DFT results

NaW4Si9P15 (P-3m1)
functional: r2SCAN+rVV10
average volume per atom: 19.7 Å3/atom

Cs2WO3F4 (Cmc2_1)
functional: r2SCAN+rVV10
average volume per atom: 18.8 Å3/atom

Nb5RbO13 (P2/c)
functional: r2SCAN
magnetization M: 0.00 μB/atom

Ag2Ge2O7 (C2/c)
functional: r2SCAN
average volume per atom: 14.1 Å3/atom